Ag2Ta2Se5 in P-1 | r²SCAN+rVV10 | maximum atomic magnetic moment μ_max: 0.39 μB | μ0M: 0.00 T | abs(P(EF)): 0.00 % | ferromagnetic stabilization energy relative to the lowest competing magnetic order: -6 meV per magnetic atom
Re5Os4B in P-6m2 | the RPA on the rivals' mixture (on r²SCAN's orbitals) | RPA energy with respect to decomposition products: 54 meV atom⁻¹
CrRhO3 in R3c | r²SCAN+U | calculated band gap: 1.6 eV
CaTiRhAgBi3 in Pmm2 | r2SCAN | E_form: -0.4 eV per atom
ZnAl2GeSe6 in P-31m | r²SCAN+rVV10 | ρ: 5.19 g/cm3 | energy above the lowest-energy combination of other phases: 168 meV atom⁻¹ | cohesive energy per atom: 3.55 eV per atom | density of states at the Fermi energy: 0.08 per eV per atom
FeCoP in F-43m | r2SCAN | maximum atomic magnetic moment μ_max: 1.73 μB | μ0M: 0.00 T | abs(P(EF)): 0.00 % | ferromagnetic stabilization energy relative to the lowest competing magnetic order: -14 meV per magnetic atom
ZnSeF6 in R-3 | r²SCAN+rVV10 | mean atomic volume: 12 Å³ per atom
Fe2Pd3Si in P4/mmm | r2SCAN | mean atomic volume: 14 Å³ per atom
TiCrGe(101) surface in Pnma | r2SCAN | surface formation energy: 1.9 J m⁻²
CrSiTeO7 in P21 | r²SCAN+rVV10 | mean atomic volume: 12 Å³ per atom
Cu(C10H10N4)(NO3)2 in P-1 | r²SCAN+rVV10 (remark: the magnetic order is undecided) | magnetic moment per atom: 0.0 μB/atom
CuGaAl4O8 in F-43m | r2SCAN | magnetic moment per atom: 0.0 μB/atom
ScAlNb2Te6 in P-3m1 | r²SCAN+rVV10 (remark: the magnetic order is undecided) | magnetic moment per atom: 0.0 μB/atom
Li2CaC4 in Pnma | the RPA on formation and cohesion (on r²SCAN's orbitals) | formation energy in the random phase approximation: -0.12 eV per atom | E_coh (RPA): 4.81 eV per atom
Cu5NbO4 in P4/n | r2SCAN | mean atomic volume: 13 Å³ per atom
V5Ge3 in P4/mmm | r2SCAN | ρ: 6.95 g/cm3 | cohesive energy per atom: 4.52 eV per atom | density of states at the Fermi energy: 0.446 per eV per atom
ScTi2C2N in P3m1 | r2SCAN | E_form: -1.3 eV per atom
Fe2PdAl3 in C2/m | r2SCAN | maximum atomic magnetic moment μ_max: 2.21 μB | μ0M: 0.00 T | abs(P(EF)): 0.00 %
(H3O)Fe2O(AsF6)3F2 in C2/m | r²SCAN+U+rVV10 | maximum atomic magnetic moment μ_max: 3.74 μB | μ0M: 0.00 T | ferromagnetic stabilization energy relative to the lowest competing magnetic order: -229 meV per magnetic atom
Mn7Cu2Ga3 in Immm | r2SCAN | magnetic moment per atom: 1.6 μB/atom
TiNbNi2 in P-3m1 | r2SCAN | maximum atomic magnetic moment μ_max: 0.65 μB | μ0M: 0.08 T | abs(P(EF)): 5 %
Cr3CN2 in Immm | r2SCAN | calculated band gap: 0.0 eV
Si(SeO3)2 in P63mc | diffusion Monte Carlo on cohesion (with LDA's fixed nodes) | DMC cohesive energy: 4.06 eV per atom
Au3TaSe4 in P-43m | r²SCAN+rVV10 | magnetic moment per atom: 0.0 μB/atom
BaLaSbO5 in P21/c | r2SCAN | ρ: 6.23 g/cm3 | energy above the lowest-energy combination of other phases: 62 meV atom⁻¹ | cohesive energy per atom: 5.54 eV per atom
HfMnSn2 in C2/m | r2SCAN | ρ: 8.75 g/cm3 | energy above the lowest-energy combination of other phases: 106 meV atom⁻¹ | cohesive energy per atom: 4.14 eV per atom | density of states at the Fermi energy: 0.55 per eV per atom
YIn2N3 in Pmn21 | r2SCAN | magnetic moment per atom: 0.0 μB/atom
Be2AsN3 in Cmc21 | r²SCAN+rVV10 | bulk elastic modulus: 206 GPa
Y2TaO5 in C2/m | r2SCAN | magnetic moment per atom: 0.0 μB/atom
alpha-FeF3 | HSE06 | E_form: -2.7 eV per atom; vs measured: formation enthalpy = -1042 kJ/mol (298 K)
YCu5S4 in P-31m | r²SCAN+rVV10 | mean atomic volume: 17 Å³ per atom
Ir4Si3 in P-3m1 | r2SCAN | E_form: -0.6 eV per atom